r²SCAN gives the Sc-Zr-Cu compound ScZr2Cu3 [Cmmm] a N(EF) of 0.71 per eV per atom.
r²SCAN gives the Ba-Zn-In compound BaZnIn [P-6m2] a N(EF) of 0.48 per eV per atom.
r²SCAN predicts that the iron cobalt ruthenium phosphide Fe2CoRuP2 [Pmc2_1] has a N(EF) of 0.54 per eV per atom.
r²SCAN predicts that Y3Mg2Ir2PdZn [Amm2] has a N(EF) of 0.68 per eV per atom.
r²SCAN gives Ti4VCo3 [Pmmm] a N(EF) of 0.67 per eV per atom.
r²SCAN predicts that MgCuSi2As4 [I-4] has a N(EF) of 0.65 per eV per atom.
r2SCAN+rVV10 predicts that La6GeSb5 [C2/m] has a N(EF) of 0.53 per eV per atom.
r²SCAN gives the Ti-Fe-Pt compound Ti4Fe3Pt [P4/mmm] a N(EF) of 0.55 per eV per atom.
r²SCAN gives the Fe-Ir-Ga compound Fe5Ir6Ga [Cmmm] a N(EF) of 0.25 per eV per atom.
r²SCAN gives Hf8ON2 [C2/m] a N(EF) of 0.43 per eV per atom.
r²SCAN predicts that LaY2Ir2PtZn3 [Amm2] has a N(EF) of 0.49 per eV per atom.
r²SCAN gives the Hf-Ir-Pd compound Hf4IrPd3 [Pm] a N(EF) of 0.69 per eV per atom.
r²SCAN predicts that the Pr-Cu-Cd compound PrCuCd [P-62m] has a N(EF) of 0.87 per eV per atom.
r²SCAN gives the Hf-Zr-Co compound HfZr5Co6 [Immm] a N(EF) of 0.50 per eV per atom.
r²SCAN predicts that the Ca-Pd-Zn compound CaPd2Zn3 [P6/mmm] has a N(EF) of 0.39 per eV per atom.
r²SCAN predicts that Sr6Ge5N2 [Pmmn] has a N(EF) of 0.11 per eV per atom.